Simulation summary

| Compound | Symmetry | System | Functional | Remark | ΔE_sub [eV] |
|---|---|---|---|---|---|
| stannite Ag2CdGeSe4 | - | Zn on the Ag site (ZnAg), substituted fraction x = 1/8 | SCAN+rVV10 | doubtful: it includes the strain energy of another functional's geometry | -0.47 |
| half-Heusler TiPtGe | - | Br on the Ge site (BrGe), substituted fraction x = 1/8 | PBEsol | - | 3.44 |
| AgInTe2 | I-42d | Bi substituting for In, 1 in 10 | HSE06 | - | 1.31 |
| brownmillerite-type Ca2Al2O5 | - | Ag on the Ca site (AgCa), substituted fraction x = 1/8 | r2SCAN | - | 7.24 |
| 3R-AgAlO2 | - | Ga on the Al site (GaAl), substituted fraction x = 1/7 | SevenNet-0 (machine-learned potential) | - | 2.91 |
| Ag2HPO4 | P3112 | Pt on the Ag site (PtAg) (5-fold site), substituted fraction x = 1/6 | r²SCAN+rVV10 | - | 1.75 |
| TaO2 | I41/a | Nb on the Ta site (NbTa), substituted fraction x = 1/8 | HSE06 | doubtful: it includes the strain energy of another functional's geometry | -0.03 |
| In5Ga3P5Sb3 | P1 | Cd substituting for Ga (site 2 of 3), 1 in 6 | HSE06 | doubtful: it includes the strain energy of another functional's geometry | 1.22 |
| Pt4Cu2Al9 | P-1 | Ag on the Cu site (AgCu), substituted fraction x = 1/4 | PBEsol | - | 0.49 |
| Cu2AsO4 | I41/amd | Sn on the As site (SnAs), substituted fraction x = 1/4 | r²SCAN+D3(BJ) | doubtful: it includes the strain energy of another functional's geometry | -0.86 |
| Sc10Ge3Te3 | P-62m | Bi on the Sc site (BiSc) (next to 3 Ge, 10 Sc and 2 Te), substituted fraction x = 1/20 | r²SCAN+rVV10+SOC | - | 2.03 |
| MgHgSn2P4 | I-4 | Se substituting for P, 1 in 16 | HSE06 | doubtful: it includes the strain energy of another functional's geometry | 0.25 |
| GeSe2 | I-42d | W on the Ge site (WGe), substituted fraction x = 1/10 | LDA | doubtful: it includes the strain energy of another functional's geometry | 1.30 |
| Fr2VOF5 | I4mm | S on the O site (S_O), substituted fraction x = 1/4 | HSE06 | doubtful: it includes the strain energy of another functional's geometry | 2.81 |
| pyrite-type MgO2 | - | Al on the Mg site (AlMg), substituted fraction x = 1/16 | MACE-MPA-0 (machine-learned potential) | - | -1.61 |
| Ca2Zn3GaGe4 | C222 | Cd on the Zn site (CdZn) (4-fold site), substituted fraction x = 1/9 | HSE06 | - | 0.30 |